triclinic C14H11NO2 in P-1, No. 2 by r²SCAN+rVV10 => incompressibility 14 GPa